{"formula": "ruthenium silicide (Ru7Si4)", "sg": "P-6m2", "xc": "MACE-MPA-0 (machine-learned potential)", "shear modulus (Hill average) [GPa]": 50.62, "Young's modulus (Hill average) [GPa]": 142.3, "elastic constant C11 [GPa]": 358.4, "elastic constant C12 [GPa]": 279.7, "elastic constant C13 [GPa]": 192.3, "elastic constant C33 [GPa]": 283.3}
{"formula": "PbSi4CGe4", "sg": "R3m", "xc": "PET-MAD-S 1.6 (machine-learned potential)", "shear modulus (Hill average) [GPa]": 22.07, "Young's modulus (Hill average) [GPa]": 60.15, "elastic constant C11 [GPa]": 102.9, "elastic constant C12 [GPa]": 46.33, "elastic constant C13 [GPa]": 63.62, "elastic constant C33 [GPa]": 108.3}